PBE0@PBE gives the (010) surface of In4GaAlN6 in Cm (10.2 Å film) a computed smallest direct gap of 2.342 eV.
SevenNet-0 (machine-learned potential) gives indium incorporated on the tin sublattice (InSn) in gamma-tin(II) fluoride (1 of 8 replaced) a substitution energy of 0.5 eV.
r²SCAN+SOC gives ZrTiSi2 in Pmn21 (remark: doubtful: it includes the strain energy of another functional's geometry) a formation energy of -0.9 eV per atom.
PBE gives YNi2B2C in I4/mmm (remark: doubtful: it includes the strain energy of another functional's geometry) a formation energy of -0.5 eV per atom.
r2SCAN predicts that a neutral indium-site vacancy (VIn) (site 1 of 2) in In$_{2}$Ga$_{3}$AlN$_{6}$ in P3m1, No. 156 (supercell of 36 atoms) has a mean outward shift of the defect site's first shell of neighbours of 0.044 Å and a largest shift of a host atom of 0.178 Å.
PBE gives boron incorporated on the nitrogen sublattice (BN) (next to 2 Nb and 4 Ti) in Ti$_{2}$Nb$_{2}$CN$_{3}$ in I4/mmm, No. 139 (1 of 12 replaced) a density of states within about 0.4 eV of the Fermi level of 0.396 states/eV per atom.
PBE predicts that the (110) surface of SnIrO$_{4}$ in I4$_{1}$md, No. 109 (6.9-Å-thick slab) has a density of states within about 0.2 eV of the Fermi level of 0.388 states/eV per atom.
PBE gives the (110) surface of RhPt in P4/mmm, No. 123 (11.6-Å-thick slab) a work function of 5.4 eV.
revPBE gives the (100) surface of In3P2As in Imm2 (4.2 Å film) an ionization potential of 5.2 eV.
r2SCAN predicts that the (100) surface of Ru$_{3}$Pt in Imm2, No. 44 (8.1-Å-thick slab) has a computed band gap of 0.0 eV.
revPBE predicts that Y substituting for Hf in Hf3GeO8 in P-43m (1 in 6) (remark: doubtful) has a net spin moment of the cell of 1 μB.
PBEsol gives C substituting for N (next to 3 Nb and 3 Zr) in HfZr2NbN4 in P-6m2 (1 in 16) a density of states within about 0.4 eV of the Fermi level of 0.310 states/eV per atom.
PBEsol gives SnPt$_{3}$S$_{3}$Se$_{3}$Te$_{2}$ in Pm, No. 6 a formation energy of -0.3 eV per atom.
PBE gives molybdenum incorporated on the niobium sublattice (MoNb) in Li$_{2}$NbAsO$_{6}$ in R3, No. 146 (1 of 4 replaced) (remark: doubtful: it includes the strain energy of another functional's geometry) a substitution energy of 2.6 eV.
PBEsol predicts that a neutral iron-site vacancy (VFe) in Fe$_{3}$Ag in Pm-3m, No. 221 (supercell of 32 atoms) (remark: doubtful) has a net spin moment of the cell of 59.7 μB.
PBE+D3(BJ) gives a neutral indium-site vacancy (VIn) in InGaSe$_{2}$ in P-6m2, No. 187 (supercell of 32 atoms) (remark: doubtful: the moment doesn't fit the electron count, so bands are partly filled on this k-mesh) a net spin moment of the cell of 0.554 μB and a largest spin moment on one atom of 0.025 μB.
MACE-MPA-0 (machine-learned potential) gives neutral hydrogen at an interstitial site (H$_{\mathrm{i}}$) in Fe$_{2}$B (diiron boride) in I4/mcm, No. 140 (supercell of 24 atoms, under boron-rich conditions) a formation energy of 0.6 eV.
PBE predicts that AgCuIn$_{4}$ in I422, No. 97 has a density of states within about 0.4 eV of the Fermi level of 0.403 states/eV per atom.
PBEsol gives Na2CrO4 in Cmcm a hole mass (harmonic mean over directions) of 3.344 m_e.
HSE06@PBE predicts that an isolated sheet of AsSbSeTe$_{2}$ in R3m, No. 160 (1L nanosheet) has a computed band gap of 1.1 eV.
HSE06@PBE predicts that the (11-20) surface of BAlNP in R3m, No. 160 (7.9-Å-thick slab) has an ionization potential of 5.6 eV.
RPBE gives a neutral tungsten-site vacancy (VW) in TaWSi$_{4}$ in Cmmm, No. 65 (supercell of 36 atoms) a density of states within about 0.4 eV of the Fermi level of 0.336 states/eV per atom.
r2SCAN predicts that WPBr in R3m (remark: doubtful: the gap is so narrow that the bands may be crossed or inverted) has a computed smallest direct gap of 0.664 eV.
LDA gives a (0001) film of GeO2 (about 10 Å thick, with Se for the outermost O) an ionization potential of 5.6 eV.